cubic ScHfMo4 in F-43m; HSE06 hybrid DFT; ΔHf -0.05 eV per atom
tetragonal LaTi2Al4 in I4/mmm; MACE-MPA-0 (machine-learned potential); ΔHf -0.40 eV per atom
trigonal AgNi2InSb in P3m1; MS-PBEl; ΔHf -0.14 eV per atom
CdAl3N in Pm-3m; GGA-PBEsol; ΔHf 0.07 eV per atom
rhombohedral InGa3TiSb5 in R3m; PET-OMat-S (machine-learned potential); ΔHf -0.03 eV per atom
monoclinic Li3SbSeS3 in Cm; vdW-DF3-opt2; ΔHf -0.91 eV per atom
cubic Ti2Rh in Fd-3m; r2SCAN meta-GGA; ΔHf -0.01 eV per atom
RaAl2H6 in R3m; r2SCAN meta-GGA; ΔHf -0.08 eV per atom
ReIr3 in P63/mmc; r2SCAN+rVV10 (remark: doubtful: it includes the strain energy of another functional's geometry); ΔHf -0.14 eV per atom
hexagonal Ti2AgPdGa2 in P-6m2; r2SCAN meta-GGA; ΔHf -0.41 eV per atom
tetragonal RhNiSi2 in P4mm; HSE06 hybrid DFT (remark: doubtful: it includes the strain energy of another functional's geometry); ΔHf -0.70 eV per atom
trigonal HgZn5S4Se2 in P3m1; PET-OMat-S (machine-learned potential); ΔHf -0.65 eV per atom